- rhombohedral ScY₃O₆ (R3): DFT (r2SCAN) lattice parameter along the a axis 5.677 Å, unit-cell edge length c 14.82 Å
- hexagonal InB₂N₃ (P6₃/mcm): rev-vdW-DF2 lattice parameter along the a axis 4.896 Å, unit-cell edge length c 7.044 Å, density ρ 4.053 g cm⁻³, average nearest-neighbor distance 1.567 Å, avg. distance from B to its 3 NNs 1.473 Å